{"compound": "gaseous IrOCl2", "system": "name: dichlorooxoiridium", "method": "binary-encounter-Bethe (BEB) theory on G0W0 levels//ωB97X-D3(BJ)", "remark": "not checked against measurements", "total ionisation cross section σ_ion for 70 eV electrons [Å²]": 13.6, "total ionisation cross section σ_ion for 100 eV electrons [Å²]": 13.3, "total ionisation cross section σ_ion for 200 eV electrons [Å²]": 10.8, "total ionisation cross section σ_ion for 500 eV electrons [Å²]": 6.40, "total ionisation cross section σ_ion for 1000 eV electrons [Å²]": 3.90}
{"compound": "polar orthorhombic (Pca21) ZrO2 with Ce on 12.5% of the cation sites", "system": "(001) film at -2% biaxial strain, one quasi-random Zr28Ce4O64 cell, uniform polarization reversal with the polar and spacer layers swapping roles", "method": "r2SCAN meta-GGA", "remark": "the same calculation in r2SCAN+rVV10 missed its lab check; real films switch at far lower fields", "intrinsic coercive field for forward switching, from the steepest slope of the energy path [MV/cm]": 6.9, "intrinsic coercive field from the maximum slope of the switching path, backward [MV/cm]": 5.8}
{"compound": "C substituted for Si at the coincidence interface of tetragonal MoSi2(110) and the N-terminated wurtzite AlN(000-1) surface", "system": "1 solute per 0.71 nm², 4:9 surface unit cell match, twist angle 0.1°, AlN strain -2.8% and -3.1%", "method": "RPBE", "remark": "the same calculation in r2SCAN missed its lab check; an idealized interface, with no sites tried inside the AlN; the conductor would break within itself first; the fracture surfaces are metastable", "Rice-Wang change in cleavage work per impurity atom (negative when embrittling), impurity left on the MoSi2 side of the cleaved interface [eV]": -1.49}
{"compound": "a-In-Ga-O (cation ratio In:Ga = 3:1)", "system": "In atom (bonded to 5 O; to 6 O without the defect; 2.67 Å from the defect) at an O vacancy (charge +2; the missing O was bonded to 3 In and 1 Ga; nearest metals Ga at 2.0 Å, In at 2.3 Å, In at 2.7 Å, In at 2.8 Å and In at 3.1 Å)", "method": "HSE06 on r2SCAN geometries", "remark": "such values missed their lab check, which had only other elements; a learned potential made the glass", "¹¹⁵In NQCC (C_Q) [MHz]": 331}
{"compound": "rutile SnO2", "space_group": "P42/mnm", "system": "Al_Sn, spin magnetic moments of 1 and 0 μB in charge states 0 and -1, respectively", "method": "DD-r2SCAN", "remark": "such values missed their lab check", "vertical PL energy, conduction band electron captured by the defect at q = 0 [eV]": 1.18, "E_opt (vertical), electron photoionization to the conduction band from charge -1 [eV]": 3.64, "classical (Franck-Condon) emission energy for radiative hole capture at charge -1 [eV]": 0.35, "vertical absorption energy for exciting a valence band electron to the defect at charge 0 [eV]": 2.81}
{"compound": "β-Si3N4", "system": "Si_N-Al_Si associate, N site, CN = 3 (Si), d_avg = 1.73 Å, M = 1 μB (q = +3), 0 μB (q = +2), metastable at q = +2", "method": "HISS", "remark": "one charge is never the lowest (negative U); such values missed their lab check", "vertical PL energy, conduction band electron captured by the defect at q = +3 [eV]": 4.12, "vertical absorption energy for exciting a valence band electron to the defect at charge +3 [eV]": 2.51}
{"compound": "initially bare TiN(100), then modified (N replaced by 2 O: 8.4 per nm²)", "system": "recoil ejection of TiO from the surface, kick along the outward normal to the group TiO as a whole with ligands that it shared with its neighbours, which has 1 Ti-N, 3 Ti-O and 2 O-Ti bonds to the surface and whose Ti lies 2.55 Å below the highest atom, 0.71 nm² cell at 0 K, one trajectory after a recoil of 12.57 eV", "method": "r2SCAN molecular dynamics", "largest slab-atom displacement at the moment the ejected TiO comes clear [Å]": 0.44}
{"compound": "Si(110) surface with H termination", "system": "reaction H* + H* → H2(g) (recombinative desorption) at two top atoms that face each other across a trough (Si-H and Ge-H), surface supercell of 1.25 nm²", "method": "r2SCAN+rVV10", "remark": "this method missed its lab check on barriers", "activation energy Ea [eV]": 2.10, "barrier for the back reaction of the adsorbed products [eV]": 0.11}
{"compound": "gas-phase dissociative ionization e⁻ + PdCp2 → PdCp + Cp⁺ + 2 e⁻", "method": "ωB97M-V//ωB97X-D3(BJ)", "remark": "not checked against measurements; a ground state's spin is unsure; a structure keeps a stray imaginary mode", "0 K thermochemical threshold energy [eV]": 10.63}
{"compound": "GaN", "system": "Mg_Ga-Fe_Ga associate, net charge -1, electron spin 5/2, roughly Cs local symmetry", "method": "HSE06 hybrid DFT", "N↑ − N↓ summed over all Fe atoms [electrons]": 4.12, "N↑ − N↓ summed over all Ga atoms [electrons]": 0.10, "N↑ − N↓ summed over all Mg atoms [electrons]": 0.01, "N↑ − N↓ summed over all N atoms [electrons]": 0.77}
{"compound": "uncovered (111) face of palladium", "system": "C atom (in C2H5Al; bonded to 3 H and C) of reacted AlEt3 (split into C2H5Al (on Pd) and 2 × C2H5 (on Pd)), θ = 0.95 nm⁻²", "method": "r2SCAN on r2SCAN+rVV10 geometries", "remark": "other products may be lower", "ground-state q_Bader(C) [e]": -0.01}
{"compound": "monoclinic ZrO2", "system": "Ta_Zr-Mg_Zr associate, most stable geometry for each charge state", "method": "r2SCAN meta-GGA", "remark": "its two charges lie on unlike sites or axes; one charge would lose its carrier to a band; not checked against measurements", "(-1/-2) thermodynamic transition level above the valence band edge [eV]": 4.23, "pressure coefficient of the (-1/-2) charge transition level with respect to the valence band edge [meV/GPa]": 13, "∂(E_CBM − ε(-1/-2))/∂P [meV/GPa]": -13}
{"compound": "adsorbed CH3N(CH2)CH2CH2N(CH3)CH3 on Co/Si-terminated CoSi2(110)", "method": "r2SCAN+rVV10//rev-vdW-DF2", "remark": "the same calculation in rev-vdW-DF2 missed its lab check", "formation energy E_f with respect to gaseous CH4, NH3 and H2 [eV]": 4.99}
{"compound": "gas-phase dissociative electron attachment e⁻ + InMe2(iPr-amd) → InMe2⁻ + iPr-amd", "system": "iPr-amd: N,N'-diisopropylacetamidinato", "method": "ωB97M-V//ωB97X-D3(BJ)", "remark": "not checked against measurements", "0 K thermochemical threshold energy [eV]": 2.54}
{"compound": "amorphous Al2O3 with a surface OH density of 7.2 nm⁻²", "system": "band of the bend of OH bonded to Al (mixed with the Al-O stretch of OH bonded to Al; motion of the slab's own bonds; the higher in wavenumber of 2 such; one mode per cell) at the reacting site before the step O-H* + HfCl4 → O-HfCl3* + HCl, simulation cell of 1.1 nm²", "method": "GGA-PBEsol", "remark": "such values missed their lab check in r2SCAN+rVV10; one small patch, and a learned potential made the glass; other bonds also changed, which the equation doesn't show", "harmonic wavenumber [cm⁻¹]": 727}
{"compound": "hexagonal La2O3", "space_group": "P-3m1", "system": "V_O-Si_La associate, charge +2, at a 6-fold site of O, C1 but nearly Cs symmetry, local vibrational mode: the highest of 4", "method": "r2SCAN meta-GGA", "remark": "its lab check passed, but had no case like this", "harmonic wavenumber [cm⁻¹]": 856, "harmonic frequency with the defect's ²⁸Si replaced by ³⁰Si [cm⁻¹]": 842}
{"compound": "stack of 6 WS2 monolayers in AbA BcB CaC BcB CaC BcB order", "system": "anion positions in capital letters, lowest atomic plane first", "method": "DFT-LDA", "remark": "not checked against measurements", "difference in mean electrostatic potential at the atomic sites (layer 2 minus layer 1, counted from the bottom) [mV]": -67.1, "difference in mean electrostatic potential at the atomic sites (layer 3 minus layer 2, counted from the bottom) [mV]": -77.8, "difference in mean electrostatic potential at the atomic sites (layer 4 minus layer 3, counted from the bottom) [mV]": 76.7, "difference in mean electrostatic potential at the atomic sites (layer 5 minus layer 4, counted from the bottom) [mV]": -76.8, "difference in mean electrostatic potential at the atomic sites (layer 6 minus layer 5, counted from the bottom) [mV]": 66.0}
{"compound": "reaction Ni(tmeda)Cl* → NiCl* + tmeda* on Al-terminated NiAl(100)", "system": "tmeda: tetramethylethylenediamine", "method": "rev-vdW-DF2", "remark": "this method puts whole depositions too far uphill", "ΔrE for separately adsorbed species [eV]": 0.17}
{"compound": "O(2×2)/Ru(0001) surface with hcp-site O at 1/4 ML coverage", "system": "C atom (bonded to 3 H and C; one of 12 alike) of intact adsorbed Hf(OtBu)4, θ = 0.57 nm⁻²", "method": "r2SCAN ΔSCF on r2SCAN+rVV10 geometries", "remark": "its lab check passed, but had no case like this; a bond of the surface opens", "BE(C 1s) relative to the Fermi edge with single-line experimental calibration [eV]": 284.64}
{"compound": "hydroxylated (0001) slab of wurtzite ZnO (bridging OH: 5.6 nm⁻²)", "system": "C atom (in C5H7O2; bonded to 3 H and C; one of 2 alike) of reacted acetylacetone (enol) (split into C5H7O2 (on Zn) and H (on O)), θ = 0.92 nm⁻²", "method": "r2SCAN ΔSCF on r2SCAN+rVV10 geometries", "remark": "not checked against measurements; the slab has an unscreened polarization field; other products may be lower", "carbon 1s core-level shift relative to C bonded to 3 H and C in acetylacetone vapour, averaged over 2 such atoms [eV]": -2.08, "initial-state part of the C 1s shift (relative to C bonded to 3 H and C in gaseous Hacac, a mean over 2 such atoms) [eV]": -0.77, "final-state (screening) part of the C 1s shift (relative to C bonded to 3 H and C in gaseous Hacac, a mean over 2 such atoms) [eV]": -1.31}
{"compound": "a-In-Ga-O (cation ratio In:Ga = 1:5)", "system": "O atom (bonded to 1 In and 2 Ga; 2.94 Å from the defect) at an O vacancy with one H 2.2 Å away (charge -1; as H on metal; the missing O was bonded to 3 Ga; the metals nearest to the vacant site are Ga at 1.5 Å, Ga at 1.6 Å, Ga at 2.2 Å, In at 3.2 Å and Ga at 3.4 Å)", "method": "r2SCAN meta-GGA", "remark": "not checked against measurements; a learned potential made the glass; metals trap two of the electrons, and in HSE06 such forms are almost never as stable as charge +1; without the cell's charged background, about 0.2 eV higher per unit of positive charge; with the core hole its sign may differ", "O 1s BE shift (initial state only) vs. mean O BE of the defect-free film [eV]": -0.54, "initial-state O 1s core-level shift (CLS) from the same atom's binding energy in the pristine structure [eV]": 0.05}
{"compound": "Ti2AlN", "space_group": "P63/mmc", "system": "Ag on Ti's site", "method": "r2SCAN meta-GGA", "remark": "not checked against measurements", "defect formation energy of dissolved Ag, chemical potentials fixed by bulk Ag and bulk Ti [eV]": 3.39}
{"compound": "second transition state in the aqueous cleavage of the Hf-N bond of HfF3-NH2 (a cluster model of the oxidised surface of a nitride of Hf) by HF with H3O⁺", "system": "3 further explicit waters, etchant at 1 mol/L, its parts already together, a path on which the metal first binds the new group; at this point: Hf-N breaks and 2 H transfers", "method": "B3LYP-D4/C-PCM", "length of the Hf–N bond to the leaving group [Å]": 3.053, "magnitude of the imaginary wavenumber [cm⁻¹]": 161}
{"compound": "SiFCH3* → SiCH3* + F* on Pt(111)", "method": "rev-vdW-DF2", "remark": "not checked against measurements", "ΔrE for separately adsorbed species [eV]": 1.54}